r²SCAN predicts that KMgCl3 in Pnma has a volumetric mass density of 2.34 g/cm^3, an energy relative to the most stable decomposition products of 9 meV atom⁻¹ and a cohesion energy of 3.50 eV atom⁻¹. Experiment gives it a density of 2.34 g/cm³ (orthorhombic perovskite, single crystal, direct density measurement).
r²SCAN gives orthorhombic La2Au3Zn in Fmmm, orthorhombic a volumetric mass density of 10.85 g/cm^3, an energy relative to the most stable decomposition products of -5 meV atom⁻¹, a cohesion energy of 4.09 eV atom⁻¹ and a DOS at the Fermi level of 0.67 per eV per atom.